Calculated properties

* CuIn5S8 (F-43m): DFT-r2SCAN average volume per atom 22 A^3/atom
* Mg3Ga4Se9 (P-3m1): r2SCAN+rVV10 volumetric mass density 4.69 g cm⁻³, E_hull (compound itself excluded from the hull) 7 meV atom⁻¹, cohesive energy of the solid 3.60 eV atom⁻¹